DFT results

Within HSE06, interstitial C in a TiN(001)/m-HfO₂(010)/TiN(001) stack (2.1 Å from the outermost electrode layer at interface 1, areal density 9.4×10¹³ cm⁻²) (remark: one site in one model; the defect moves or rebonds away from this site; includes another atom's leaving its site; includes a wider rearrangement of the stack; not checked against measurements) is found to have a formation energy at the electrode's Fermi level (against graphite) of -0.76 eV.